Calculated properties

## SrCdB2O5 (space group C2/c), at 300 K
r2SCAN results
lattice thermal conductivity κL: 2.2 W/mK
lattice contribution to thermal conductivity in the isotopically pure limit: 2.2 W/mK
lattice thermal conductivity at a crystallite size of 100 nm: 1.7 W/mK
lattice component of thermal diffusivity: 0.96 mm²/s
isochoric volumetric heat capacity: 2.30 MJ/(m³ K)
heat-capacity-weighted anharmonic linewidth (% of frequency): 3.2

## Ag₂SiS₃ (space group Cc), holes
r²SCAN + spin-orbit coupling results
thermoelectric power (TEP) at 600 K with doping of 1e+18 per cubic centimetre: 773 μV/K
thermoelectric power (TEP) at 600 K with doping of 1e+19 per cubic centimetre: 575 μV/K
thermoelectric power (TEP) at 600 K with doping of 1e+20 per cubic centimetre: 377 μV/K
thermoelectric power (TEP) at 600 K with doping of 1e+21 per cubic centimetre: 180 μV/K

## RuOCl₂ (space group Immm)
r²SCAN+rVV10 results
remark: without LO-TO splitting
top zone-centre optical mode: 684 cm^-1

## langasite-type Ba₃Fe₃NbSi₂O₁₄
r²SCAN+U results
net spin moment: 0.2 μB/atom

## α-PrB₃O₆
r2SCAN results
constant-volume specific heat capacity at 298 K: 0.525 J/(g K)

## Ba3CaMo2O9 (space group C2)
r²SCAN+U results
upper limit of the phonon spectrum: 809 cm^-1
first moment of the normalized phonon density of states: 296 cm^-1
ΘD from the first moment of the phonon DOS: 568 K
maximum phonon gap: 52 cm^-1
zero-point energy: 55.1 meV atom⁻¹
constant-volume specific heat capacity at 298 K: 0.389 J/(g K)

## NaCa₂Al₂(PO₄)₂(OH)F₄·2H₂O (space group P2₁/m)
r2SCAN results
√⟨u_a²⟩ of P at 298 K: 0.070 Å
root-mean-square displacement of phosphorus atoms along b at 298 K: 0.068 Å
rms displacement of P along c at 298 K: 0.065 Å
√⟨u_a²⟩ of O at 298 K: 0.093 Å
root-mean-square displacement of oxygen atoms along b at 298 K: 0.087 Å
rms displacement of O along c at 298 K: 0.089 Å

## Ag₂BO₂F (space group Cmcm), electrons
r²SCAN + spin-orbit coupling results
maximum power factor divided by relaxation time at 300 K: 4.0 ×10¹⁰ W/(m K² s)
maximum power factor divided by relaxation time at 600 K: 11 ×10¹⁰ W/(m K² s)
maximum power factor divided by relaxation time at 900 K: 20 ×10¹⁰ W/(m K² s)

## Ge₂AsS₂ (space group C2/m), electrons
r²SCAN + spin-orbit coupling results
remark: The undoped crystal's own electrons and holes change the coefficient by 10 μV/K or more up to 10²¹ per cm³ at 300 K, up to 10²¹ at 600 K and up to 10²¹ at 900 K, and the second set's often at heavier doping and lower temperature too. Those values, of which some even have their sign reversed, hang on the overlap, and on giving electrons and holes the same relaxation time. r2SCAN can close a real gap. HSE06 gives these bands no gap
thermoelectric power (TEP) at 600 K with doping of 1e+18 per cubic centimetre: 11 μV/K
thermoelectric power (TEP) at 600 K with doping of 1e+19 per cubic centimetre: 11 μV/K
thermoelectric power (TEP) at 600 K with doping of 1e+20 per cubic centimetre: 12 μV/K
thermoelectric power (TEP) at 600 K with doping of 1e+21 per cubic centimetre: 18 μV/K

## double perovskite Ba₂DySbO₆, electrons
HSE06 results
thermoelectric power (TEP) at 600 K with doping of 1e+18 per cubic centimetre: -458 μV/K
thermoelectric power (TEP) at 600 K with doping of 1e+19 per cubic centimetre: -265 μV/K
thermoelectric power (TEP) at 600 K with doping of 1e+20 per cubic centimetre: -106 μV/K

## Pr₂O₂S (space group P3̄m1), absolute temperature 600 K
r2SCAN results
lattice thermal conductivity κL in the a direction: 7.2 W/mK
κL,b: 7.2 W/mK
LTC along the c-axis: 4.9 W/mK

## Ba₂SrFe₂O₆ (space group I4/mmm)
r²SCAN+U results
Ba RMS displacement per axis at 0 K: 0.035 Å
Sr RMS displacement per axis at 0 K: 0.038 Å
Fe RMS displacement per axis at 0 K: 0.038 Å
O RMS displacement per axis at 0 K: 0.059 Å

## MnGaGe (space group P4/nmm), absolute temperature 300 K
r2SCAN results
remark: metallic, and in good metals electrons carry most of the heat; the lattice part leaves out scattering by electrons, so may be too high
electronic contribution to the thermal conductivity (WF law, PBEsol, 300 K): 8.3 W/mK
lattice thermal conductivity κL in the a direction: 4.9 W/mK
κL,b: 4.9 W/mK
LTC along the c-axis: 5.8 W/mK

## τ4-FeAl₃Si₂ (space group Pbcn)
r2SCAN results
plasma energy ħω_p along a: 2.2 eV
plasma frequency along the b axis: 2.1 eV
ωp (E ∥ c): 3.6 eV

## Li3Sr2TaN4 (space group Pnnm), at 300 K
r2SCAN results
force from third-order IFCs as % of that from second-order IFCs at classical thermal displacements: 16
four-phonon percentage of the total scattering rate of heat-carrying phonons: 13
percentage of κ_lat carried by phonon coherences: 18

## Hf5Si3 (space group P63/mcm)
r2SCAN results
a-axis CTE at 300 K: 4.2 ppm/K
αb (300 K): 4.2 ppm/K
lattice thermal expansion coefficient (1/c)(dc/dT) at 300 K: 13.2 ppm/K